{"compound": "monoclinic ordered In₀.₄Ga₀.₆P₀.₂Sb₀.₈", "space_group": "Cm, no. 8", "system": "neutral Sb vacancy defect (VSb) (next to 3 Ga and 1 In), 30-atom simulation cell", "method": "r²SCAN", "remark": "doubtful: the moment doesn't fit the electron count, so bands are partly filled on this k-mesh", "total spin magnetic moment of the cell [μ_B]": 0.556, "largest single-site spin moment (m_max) [μ_B]": 0.061}
{"compound": "delafossite AgAlO₂", "space_group": "R3̄m, no. 166", "system": "Ge at the Ag position (GeAg), with 14.3% germanium", "method": "r²SCAN", "total spin magnetic moment of the cell [μ_B]": 0.999, "largest single-site spin moment (m_max) [μ_B]": 0.248}